Calculated properties

Q: What does HISS give for orthorhombic PbS2 (space group Pnnm, No. 58)?
A: The calculated direct band gap is 2.000 eV.

Task: estimate the PBEsol+D3(BJ) result for orthorhombic SiS2 (remark: doubtful: it includes the strain energy of another functional's geometry).
Answer: relative energy vs. the I-42d polymorph 30.87 meV atom⁻¹